DFT results

cubic La3Pd3Bi4 (I-43d) was studied in r²SCAN+rVV10, where its net magnetic moment μ equals 0.00 μB/atom. Within r²SCAN+rVV10, tetragonal NaGaS2 (I-42d) is found to have an E_f of -1.13 eV per atom.